Simulation summary

(2×1)-reconstructed Ge(100) carrying one I on every dimer atom, etch step (*Ge)2(*GeI)GeI + HF(g) → (*Ge)2GeIF + *GeHI (HF breaking the Ge-Ge dimer bond), 1.28 nm² cell | HSE06-D3(BJ)//r2SCAN+rVV10 (remark: r2SCAN+rVV10 missed its lab check on barriers; a lower path may exist) | reaction barrier with respect to the adsorbed reactant 2.38 eV | E$_{TS}$ relative to the separated reactants 2.16 eV | activation barrier in the reverse direction 1.22 eV
diamond cubic silicon, C$_\text{i}$–Zn$_\text{Si}$ pair, net spin 0 μB at charge 0 and 1 μB at charge -1, in a metastable form at charge 0 | r2SCAN + one-dimensional multiphonon theory with HSE06 coupling (remark: the same atoms are lower as another defect; other routes probably dominate; such values missed their lab check badly, and real capture can be far faster) | electron capture cross-section σ$_n$ at room temperature via direct multiphonon emission, defect charge q = 0 before capture 1.1e-19 cm² | direct MPE hole capture cross section at room temperature (initial charge -1) 1.8e-18 cm²
wurtzite GaN [P63mc], Li on Ga's site next to interstitial Be, charge +1, spin 1/2, about Cs symmetry, nucleus: Ga with 4 N at 1.89 to 2.03 Å and 1 Li at 2.28 Å, 2.03 Å from the atom with the most spin | PBEsol on HSE06 geometries (remark: the isotropic part lacks core polarization) | isotropic hf interaction constant a of ⁶⁹Ga -55.0 MHz | ⁶⁹Ga anisotropic hyperfine parameter b (A∥ = a + 2b) 2.10 MHz
β-phase Ga$_2$O$_3$ (010) facet with a hydroxyl layer of 5.8 terminally bound and 5.8 bridge-bonded OH per nm², F atom (in F6Mo; bonded to Mo; one of 4 alike) of reacted MoF6 (split into F5MoO (with O from the slab, on Ga) and F (on Ga)), coverage 0.73 per nm² | r2SCAN+rVV10 (remark: other products may be lower) | interatomic distance between bonded F and Mo atoms 1.86 Å | vertical offset Δz from the highest non-H atom of the pre-adsorption surface 2.8 Å
the reaction MoCp(CO)2(NO)* → Mo(cyclo[CCHCHCHCH])(CO)2(NO)* + H* on Mo(110) precovered with 4.6 NH per nm², 1.75 nm² cell | optB88-vdW//rev-vdW-DF2 (remark: the same calculation in rev-vdW-DF2 missed its lab check on clean surfaces' barriers; an adsorbed state may be short-lived; the barrier may be far too high, as the path may not begin at the reactant's lowest pose) | forward activation barrier from the adsorbed reactant 1.17 eV
gaseous Ru(O2CH), name: (formato)ruthenium | G0W0@ωB97X-D3(BJ)//ωB97X-D3(BJ) (remark: not checked against measurements) | binding energy of occupied level 13, counted from the highest, with levels of like energy grouped 29.6 eV | binding energy of occupied level 14, counted from the highest, with levels of like energy grouped 32.5 eV
cleavage of the Si-N bond in SiF$_3$-NHSiH$_3$ (a Si3N4 model cluster) by aqueous F⁻, 2 further explicit waters, etchant at 1 mol/L, associative path | LC-ωPBE-D3(BJ)/SMD//B3LYP-D4 (remark: this method missed its lab check) | ΔG(TS4) vs. separated reactants (Si–N cleavage, 25 °C) -42.2 kJ/mol | Gibbs free energy change from the separated reactants to the product complex at 25 °C -59.1 kJ/mol
N vacancy near the interface of Si$_3$N$_4$ on the polar faces of GaN, 6.0 Å into the GaN from interface 2, the N face, (000-1), of GaN against Si3N4 | TASK (remark: one site in one model; one charge is only metastable; the same calculation in HSE06 missed its lab check) | defect transition level (+3/+2) above E$_V$ of GaN -0.14 eV | defect transition level (+3/+1) above E$_V$ of GaN -0.20 eV | defect transition level (+2/+1) above E$_V$ of GaN -0.25 eV
2H-tungsten diselenide, O$_\text{Se}$–O$_\text{Se}$ pair, 2H polytype, at the measured lattice, charge 0, D3h symmetry, local vibrational mode: the highest of 4, shared by the defect's O and O | PBEsol | harmonic wavenumber ν̃ 658 1/cm
a 2-atom Rh cluster on hydroxylated monoclinic HfO2(-111), with 2.3 terminal OH and 2.3 bridging OH per nm², lowest flat-lying form | r2SCAN+rVV10 | smallest Rh-Rh separation within the cluster 2.71 Å | nearest-neighbor distance to a surface O atom 2.08 Å | Bader net charge on the supported cluster (positive = electron-deficient) 0.17 e | net spin magnetization of the cluster by Hirshfeld partitioning 1.8 μ_B | cluster–substrate binding energy excluding the relaxation of the detached cluster (positive = bound) 4.30 eV
CuPd(111) surface [Pm$\bar{3}$m], 15.5 Å slab, relaxed in the 1×1 cell, cut between atomic planes 0.86 Å apart, with Cu outermost on one side and Pd on the other, on the side cut with Cu outermost, for the Pd atom 0.72 Å below the outermost atom | r2SCAN | atomic displacement along the outward surface normal from the bulk-truncated position -0.04 Å | in-plane displacement from the bulk position 0.00 Å | partial charge from Bader analysis -0.33 e | minimum Pd-Cu distance 2.521 Å
gaseous RhCl(CO)3, name: tricarbonylchlororhodium | binary-encounter-Bethe (BEB) theory on G0W0 levels//ωB97X-D3(BJ) (remark: not checked against measurements) | σ$_{ion}$ (total, electron impact, 70 eV) 18.0 Å² | σ$_{ion}$ (total, electron impact, 100 eV) 18.0 Å² | σ$_{ion}$ (total, electron impact, 200 eV) 15.0 Å² | σ$_{ion}$ (total, electron impact, 500 eV) 9.15 Å² | σ$_{ion}$ (total, electron impact, 1000 eV) 5.64 Å²
β-Ga$_2$O$_3$ (space group C2/m) doped with 6.3×10²⁰ cm⁻³ Ce substituting for 1.67% of the Ga, periodic array of neutral dopants, site beside 6 O, at the undoped r2SCAN lattice, no spin-orbit coupling | LAK on r2SCAN geometries (remark: not checked against measurements; one dopant per cell can't show mixed charge states; dopant states pin the Fermi level, so the carrier count is an estimate) | free-electron-to-donor ratio n/N$_D$ 0.24
O vacancy close to the o-HfO$_2$(100)/a-Al$_2$O$_3$ heterointerface, 4.6 Å into the orthorhombic HfO2 from interface 2, at a site bonded to 3 Hf | HSE06 (remark: one site in one model; this method missed its lab check) | A$_{iso}$(177Hf) of the atom with the highest spin population, q = -1 -15.0 MHz
transition state for acid hydrolysis of the Al-O bond of AlCl2(H2O)-OAl(OH)2(H2O) (an Al2O3 cluster model) by H3O⁺ in water, 3 further explicit waters, etchant at 1 mol/L, hydrolysis; at this point: Al-O breaks | ωB97M-V/SMD//B3LYP-D4 | Al(central)–O(leaving) Wiberg index 0.08 | IAO partial charge of the central Al 1.23 e | q$_{IAO}$(leaving O) -0.90 e
Mn on the Si site at the (111) twin boundary in MnP-type NiSi, 0.88 solute atoms per nm² | PBEsol + Landauer transport (remark: the same calculation in r2SCAN missed its lab check on pure metals' clean boundaries; the solute hardly binds there; the solute's site lies off the boundary plane; what a magnetic solute adds depends strongly on the functional; may not be converged) | excess specific resistance relative to the clean boundary 0.050 fΩ m² | specific resistance 1.52 fΩ m² | mean electron reflection probability 48.5 % | Landauer conductance per unit area 0.3197 ×10¹⁵ S/m²